Calculated properties

compound; space group; functional; result
Ta₂ZnAl; Amm2, orthorhombic; r²SCAN; "Re ε_r at 633 nm wavelength 6.0; ε_2 at 633 nm 20"
GdY₂Cu₃In₃; Amm2, orthorhombic; r²SCAN; "shortest Cu–In distance 2.72 Å; shortest Y–Cu distance 2.98 Å; shortest Gd–Cu distance 2.99 Å"
YZr11; P6/mmm; r²SCAN; "Re ε_r at 633 nm wavelength -4.0; ε_2 at 633 nm 25"
Ca₂RuIrSi₂; P-4m2, tetragonal; r²SCAN; heat of formation -0.82 eV atom⁻¹